Computed values

Crystal	Symmetry	Functional	Wavelength (dip in reflectance) [nm]	Reflectance (dip in reflectance) [%]
tetragonal CaZn$_3$Al	I4mm	DFT-r2SCAN	420	46
tetragonal ScHf$_2$Ru$_3$	P4/mmm	DFT-r2SCAN	460	43
tetragonal Ba$_2$Au$_4$Ga$_3$Ge	P$\bar{4}$m2	DFT-r2SCAN	740	62
monoclinic Y$_6$GeSe$_2$S$_3$	C2/m	DFT-r2SCAN	630	18
tetragonal Ti$_2$MnB$_2$	P4/mbm	DFT-r2SCAN	740	50
tetragonal Sr$_2$PdAu$_3$As$_4$	P$\bar{4}$m2	DFT-r2SCAN	540	35
orthorhombic Ca$_7$Sb$_3$N$_2$	Cmmm	DFT-r2SCAN	720	21
monoclinic ScPt$_2$Ga$_2$	P2$_1$/m	DFT-r2SCAN	610	45
tetragonal MgNi$_4$Al$_3$	P4/mmm	DFT-r2SCAN	580	39
cubic NbV$_2$W	Fm$\bar{3}$m	DFT-r2SCAN	710	52
tetragonal SrZrNbIr$_2$	I$\bar{4}$m2	DFT-r2SCAN	560	39
MgRh2Sn4	R-3m	DFT-r2SCAN	520	44